cubic Fr2ThBr6 (Fm-3m) by r²SCAN+SOC → spin splitting of the valence band 0.00 meV, valence-band spin-splitting strength αv 0.00 eV Å, spin-orbit-induced spin splitting in the conduction band 0.00 meV, conduction band spin splitting parameter αc 0.00 eV Å
monoclinic Hg4GeS6 (Cc) by r²SCAN+SOC → spin splitting of the valence band 10 meV, valence-band spin-splitting strength αv 0.40 eV Å, spin-orbit-induced spin splitting in the conduction band 0.00 meV, conduction band spin splitting parameter αc 0.12 eV Å
rhombohedral Cs2ZrTe3O12 (R-3m) by r²SCAN+SOC → spin splitting of the valence band 0.00 meV, valence-band spin-splitting strength αv 0.00 eV Å, spin-orbit-induced spin splitting in the conduction band 0.00 meV, conduction band spin splitting parameter αc 0.00 eV Å
monoclinic YSiF7 (P21) by r²SCAN+SOC → spin splitting of the valence band 3 meV, spin-orbit-induced spin splitting in the conduction band 0.00 meV
orthorhombic SiH4Te (Amm2) by r²SCAN+SOC → spin splitting of the valence band 0.00 meV, valence-band spin-splitting strength αv 0.09 eV Å, spin-orbit-induced spin splitting in the conduction band 0.00 meV
CsAgBaBr4 (P21/m) by r²SCAN+SOC → spin splitting of the valence band 0.00 meV, valence-band spin-splitting strength αv 0.00 eV Å, spin-orbit-induced spin splitting in the conduction band 0.00 meV, conduction band spin splitting parameter αc 0.00 eV Å
orthorhombic K2MgS2 (Ibam) by r²SCAN+SOC → spin splitting of the valence band 0.00 meV, valence-band spin-splitting strength αv 0.00 eV Å, spin-orbit-induced spin splitting in the conduction band 0.00 meV, conduction band spin splitting parameter αc 0.00 eV Å
C8H24O12Si8 (R-3) by r²SCAN+SOC → spin splitting of the valence band 0.00 meV, valence-band spin-splitting strength αv 0.00 eV Å, spin-orbit-induced spin splitting in the conduction band 0.00 meV, conduction band spin splitting parameter αc 0.00 eV Å
trigonal Cs2SO3 (P-3m1) by r²SCAN+SOC → spin splitting of the valence band 0.00 meV, valence-band spin-splitting strength αv 0.00 eV Å, spin-orbit-induced spin splitting in the conduction band 0.00 meV, conduction band spin splitting parameter αc 0.00 eV Å
triclinic Sb8Se3S9 (P-1) by r²SCAN+SOC → spin splitting of the valence band 0.00 meV, valence-band spin-splitting strength αv 0.00 eV Å, spin-orbit-induced spin splitting in the conduction band 0.00 meV, conduction band spin splitting parameter αc 0.00 eV Å
monoclinic SeS (C2) by r²SCAN+SOC → spin splitting of the valence band 18 meV, spin-orbit-induced spin splitting in the conduction band 40 meV, conduction band spin splitting parameter αc 0.24 eV Å
tetragonal SbF3 (P4/nmm) by r²SCAN+SOC → spin splitting of the valence band 0.00 meV, valence-band spin-splitting strength αv 0.00 eV Å, spin-orbit-induced spin splitting in the conduction band 0.00 meV, conduction band spin splitting parameter αc 0.00 eV Å
AgP3O8 (C2/m) by r²SCAN+SOC → spin splitting of the valence band 0.00 meV, valence-band spin-splitting strength αv 0.00 eV Å, spin-orbit-induced spin splitting in the conduction band 0.00 meV, conduction band spin splitting parameter αc 0.00 eV Å
rhombohedral PbSnCl6 (R-3) by r²SCAN+SOC → spin splitting of the valence band 0.00 meV, valence-band spin-splitting strength αv 0.00 eV Å, spin-orbit-induced spin splitting in the conduction band 0.00 meV, conduction band spin splitting parameter αc 0.00 eV Å
BaNb2V2O11 (R-3m) by r²SCAN+SOC → spin splitting of the valence band 0.00 meV, valence-band spin-splitting strength αv 0.00 eV Å, spin-orbit-induced spin splitting in the conduction band 0.00 meV, conduction band spin splitting parameter αc 0.00 eV Å
CaSeF6 (R-3) by r²SCAN+SOC → spin splitting of the valence band 0.00 meV, valence-band spin-splitting strength αv 0.00 eV Å, spin-orbit-induced spin splitting in the conduction band 0.00 meV, conduction band spin splitting parameter αc 0.00 eV Å